| compound | method | remark | log₁₀[k_∞(100 °C)/(cm³ molec⁻¹ s⁻¹)] | log₁₀[k_∞(200 °C)/(cm³ molec⁻¹ s⁻¹)] | log₁₀[k_∞(300 °C)/(cm³ molec⁻¹ s⁻¹)] | log₁₀[k_∞(400 °C)/(cm³ molec⁻¹ s⁻¹)] |
|---|---|---|---|---|---|---|
| reaction TiBr4(g) + SiH2Cl2(g) → Ti(SiHCl2)Br3(g) + HBr(g) | transition-state theory with Eckart tunneling on ωB97M-V//ωB97X-D3(BJ) | not checked against measurements | -41.1 | -35.3 | -31.6 | -28.9 |